HfIn2 in I41/amd, (001) surface, 13.4 Å film / r2SCAN+SOC / near-Fermi-level density of states (DOS, window half-width ≈ 0.2 eV) 0.385 states/eV per atom
cubic F6 Mo1 Na1 Tl2 in #225 / optB88-vdW / calculated widest gap in the density of states around EF 1.003 eV / calculated gap between the highest occupied and lowest unoccupied levels 1.003 eV
tetragonal Au2 Ba5 O8 in #139 / r2SCAN+rVV10 / calculated widest gap in the density of states around EF 1.569 eV / calculated gap between the highest occupied and lowest unoccupied levels 1.569 eV
monoclinic Al2 Ge1 Ni5 in #12, Si-on-Ge substitution, 1 out of 4 / r2SCAN+rVV10 / near-Fermi-level density of states (DOS, window half-width ≈ 0.4 eV) 0.553 states/eV per atom
(111)-oriented cubic Au1 Ba2 Sr6 surface in #225, d_slab = 14.1 Å / GGA-PBEsol (remark: doubtful) / near-Fermi-level density of states (DOS, window half-width ≈ 0.2 eV) 1.296 states/eV per atom
(100)-oriented tetragonal Sb1 Zr2 surface in #139, d_slab = 10.2 Å / optB86b-vdW / work function φ 3.77 eV
(001)-oriented tetragonal C4 Mo1 Ti4 surface in #87, d_slab = 6.5 Å / r2SCAN+SOC / calculated Eg 0.00 eV
monoclinic Ge4 Si7 Sn1 in #8, In-on-Ge substitution (site 3 of 4), 1 out of 12 / r²SCAN (remark: doubtful) / ΔE_sub 0.91 eV
β-Nb2C in P-31m, Cd substituting for Nb, 1 in 18 / r²SCAN / cell length a 5.440 Å / c-axis lattice parameter 4.964 Å / average of the 3 shortest interatomic distances from the doping site 2.359 Å / per-atom volume change ΔV/V0 0.746 %
(100)-oriented tetragonal In1 N3 Sc2 surface in #129, d_slab = 6.4 Å / HSE / E_vac − E_CBM 3.19 eV
(100)-oriented tetragonal As4 In5 P1 surface in #139, d_slab = 6.0 Å / r²SCAN / surface energy γ 0.73 J/m²
tetragonal Ge2 Rh1 Ru1 Sr2 in #115, neutral missing Ru atom, relative to the pure elements, supercell of 24 atoms / r2SCAN+D3(BJ)-ATM / defect formation enthalpy ΔHf 1.16 eV